Compound; Symmetry; Case; Theory; Remark; Result
Zr₅C₃N₂; No. 12; -; r²SCAN; -; "lattice constant a 5.708 Å; b 3.297 Å; c lattice constant 13.62 Å"
PtKRbTe₂; No. 44; -; SevenNet-l3i5+D3(BJ) (machine-learned potential); -; average volume per atom 32.9 Å3/atom
SnAuPt₄(001) surface; No. 11; d_slab = 13.8 Å; HSE; -; E_vac − E_F 5.10 eV
NbCoGe₂(101) surface; No. 129; d_slab = 13.5 Å; r2SCAN+rVV10; -; DOS near E_F (about ±0.2 eV) 0.541 states/eV per atom
InAu₂Mg₃Ge₃; No. 8; -; HSE; doubtful: the cell and its end members may not have kept one structure; alloy formation enthalpy from the C2/m parent compounds Mg₃Au₂Ge₄ and Mg₃Au₂In₄ -5.262 meV atom⁻¹
Ti₁₂CO₃N₂; No. 35; -; HSE12s; -; theoretical electronic band gap 0.00 eV
Ga₇P₂As₃Sb₂; No. 160; nitrogen substituting for phosphorus (site 1 of 2), x_N = 12.5%; DFT-LDA; -; theoretical occupied-unoccupied gap 0.000 eV
BeS; No. 164; -; r2SCAN+D3(BJ); -; average volume per atom 15.6 Å3/atom
SnBr₂; No. 176; neutral bromine self-interstitial, 36 atoms/cell; r2SCAN+rVV10; -; maximum change in position of a host atom 0.304 Å
Sn₂YMg(100) surface; No. 139; d_slab = 4.5 Å; SCAN+rVV10; doubtful: it includes the strain energy of another functional's geometry; surface energy per unit area 0.87 J m-2
Rb2AuCuTe2; C2/m; -; MGGAC; -; theoretical smallest valence-to-conduction band gap at the same k-point 1.985 eV
MnK₂I₅; No. 107; -; r2SCAN+rVV10; -; "theoretical largest spacing between adjacent energy levels near the Fermi level 1.294 eV; theoretical occupied-unoccupied gap 0.353 eV"